| Compound | Symmetry | System | Method | Remark | Result |
|---|---|---|---|---|---|
| Al4GaInAs6 | P3m1 | - | AM05 | - | computed largest spacing between adjacent energy levels near the Fermi level 0.578 eV; computed E_gap (HOMO-LUMO) 0.578 eV |
| ZnSn2PbS4 | P1 | - | MGGAC | - | computed largest spacing between adjacent energy levels near the Fermi level 1.453 eV; computed E_gap (HOMO-LUMO) 1.453 eV |
| HgBeGeSe4 | I-4 | - | RS-DDH | - | computed largest spacing between adjacent energy levels near the Fermi level 1.659 eV; computed E_gap (HOMO-LUMO) 1.659 eV |
| HgCd2SSe2 | P3m1 | arsenic incorporated on the selenium sublattice (next to 1 Cd and 3 Hg), site fraction 1/8 | HSE06 | doubtful | computed largest spacing between adjacent energy levels near the Fermi level 0.614 eV; net spin magnetisation per cell 0.000 Bohr magnetons; largest single-site spin moment (m_max) 0.000 Bohr magnetons |